formula, space group, system, functional, remark, result, experiment
trigonal Mo3AlSi2ON8H3, P3m1, (11-22) surface plane, r²SCAN+D4, may be polar, surface energy per unit area 2.9 J/m^2, -
GeSi, P3112, -, HSE06 hybrid DFT, -, theoretical minimum direct band gap 2.36 eV; theoretical band gap including spin-orbit coupling 1.90 eV, "Si0.5Ge0.5 (alloy, amorphous): optical gap = 1.43 eV (film, hydrogenated a-Si,Ge:H, about 50 at.% Ge, magnetron sputtered, Tauc plot)"
orthorhombic perovskite VScO3, -, -, HSE06 hybrid DFT, -, theoretical energy gap 2.7 eV, -
hexagonal InLi2, P6/mmm, -, r2SCAN meta-GGA, -, formation energy -0.3 eV/atom, -
rhombohedral Pt3Pd2, R-3m, -, r2SCAN meta-GGA, the magnetic order is undecided, net magnetic moment μ 0.3 μ_B/atom, -
hexagonal CuLi2P, P63/mmc, -, rev-vdW-DF2, -, formation energy -0.6 eV/atom, -
orthorhombic Nb2LaC3, Immm, -, r2SCAN meta-GGA, -, mean atomic volume 15 Å³ per atom, -
rhombohedral SrBa2B6S12, R-3, (0001) surface plane, r2SCAN meta-GGA, -, surface energy per unit area 0.2 J/m^2, -